DFT results

r2SCAN ΔSCF on r2SCAN+rVV10 geometries gives a surface Al atom (bonded to 3 O, and to O of the adsorbate; 0.6 Å below the adsorbate-free surface's top heavy atom) beside reacted EtOH (split into C2H5O (on Al) and H (on O)) on bare amorphous Al2O3 substrate (surface coverage 0.90 nm⁻²) (remark: one small patch, and a learned potential made the glass; its calibration, in a metal, may not carry over; other products may be lower) an Al 2p3/2 core-level binding energy (CLBE, from the surface's pre-adsorption vacuum level, aligned to one measured peak) of 79.97 eV.

HSE06 ΔSCF on r2SCAN+rVV10 geometries gives a surface Al atom (bonded to 3 N, and to N of the adsorbate; 0.1 Å above the adsorbate-free surface's top heavy atom; one of 3 alike) beside reacted Hf(NEtMe)4 (split into C9H24HfN3 (on Al and N) and C3H8N (on Al)) on pristine AlN (10-10) facet (surface coverage 0.59 nm⁻²) (remark: its lab check passed, but had no case like this; its calibration, in a metal, may not carry over; other products may be lower) an Al 2p3/2 core-level binding energy (CLBE, from the surface's pre-adsorption vacuum level, aligned to one measured peak) of 77.85 eV.